First-principles data

Q: What does LAK on r²SCAN geometries give for an O atom (bonded to 1 In, 1 Ga and 1 Zn; 3.24 Å from the defect) at an O vacancy (charge +2; the missing O was bonded to 1 In and 2 Zn; nearest metals In at 2.2 Å, Zn at 2.4 Å, Zn at 2.5 Å, Ga at 2.7 Å and Ga at 2.8 Å) in amorphous InGaZnO4 (remark: such values missed their lab check; a learned potential made the glass)?
A: The nuclear quadrupole coupling constant C_Q of ¹⁷O is 4.54 MHz.